Computed values

| formula | space group | theory | result |
|---|---|---|---|
| AgTaNb2W4 | C2/m | PET-OMat-S (machine-learned potential) | lowest optical phonon at the zone centre (negative if imaginary) 78.31 cm⁻¹ |
| stannite Cu2CdGeS4 | - | DFT (PBEsol) | bulk modulus 80 GPa |